Simulation summary

Q: What does HSE06 give for K2(SH)(SeH) [Pm]?
A: The calculated energy band gap is 4.1 eV.

Q: What does r²SCAN, from the Fermi surface give for ReRh [Pnma]?
A: The average plasma frequency is 5.19 eV.

Task: estimate the r2SCAN result for Pt2InSe3 [P-3m1].
Answer: atomic volume 22 Å^3/atom

Q: What does r²SCAN+rVV10 give for Na7AgTe4 [P-43m]?
A: The modulus of rigidity (G) is 12 GPa and the elastic modulus (E) is 32 GPa.

Q: What does r2SCAN give for the Cu2SiO3 (0 1 0) surface [Amm2]?
A: The surface energy is 0.5 J/m2.

Task: estimate the r2SCAN result for Co2PtGe4As2 [P21/c] (remark: the magnetic order is undecided).
Answer: total magnetic moment per atom 0.1 μ_B/atom

Task: estimate the HSE06 result for Cm3TaO7 [Ama2].
Answer: calculated energy band gap 4.4 eV

Task: estimate the HSE06 result for YWO4 [P-1].
Answer: calculated energy band gap 2.1 eV